Task: estimate the DFT-r2SCAN result for an interstitial Cl atom in AlTiN$_2$ [I4$_1$/amd] (another low-energy site, Cl kicks out an N and takes its site, Cl next to 3 Al, 3 Ti and 5 N, host N displaced off lattice sites, 0.24 Å from the nearest ideal N site).
Answer: ħω_min of the three Cl normal modes (frozen host) 41 meV, Cl vibrational energy ħω (middle of three modes, frozen host lattice) 50 meV and highest vibrational mode energy ħω of Cl (host atoms fixed) 51 meV

Task: estimate the DFT-r2SCAN result for the V_Ti–Cl complex in TiB$_2$ [P6/mmm] (Cl with 6 B and 2 Ti neighbors).
Answer: ħω_min of the three Cl normal modes (frozen host) 29 meV, Cl vibrational energy ħω (middle of three modes, frozen host lattice) 32 meV and highest vibrational mode energy ħω of Cl (host atoms fixed) 42 meV